a-HfO2 with 6.7 F/nm², reaction MoO2Cl2 → MoO2Cl* + Cl* at a full inhibitor layer of butanethiol (bound by BuSH + F* → C4H9S* + HF; 4.2 per nm²), less one molecule per cell,, 1.19 nm² cell by optB88-vdW//r2SCAN+rVV10 (remark: not checked against measurements; an unconfirmed saddle; one patch of a glass that a learned potential made; the slab has a lower form) -> shift of the transition-state energy by the inhibitor (inhibited less uninhibited surface, each at its best site) 0.79 eV